We ran r2SCAN+rVV10 on MgCp2 adsorbed on bare Si(100), with buckled dimers (p(2×2)) (coverage 0.85 per nm², intact) (remark: partly dissociated, with a bond stretched by over 18%) and found that its shortest bond from adsorbate Mg to surface Si is 2.72 Å, its shortest bond from adsorbate C to surface Si is 2.04 Å, its largest change in Mg-C bond length on adsorption is 1.037 Å, its largest change in C-C bond length on adsorption is -0.053 Å and its largest change in C-H bond length on adsorption is 0.014 Å.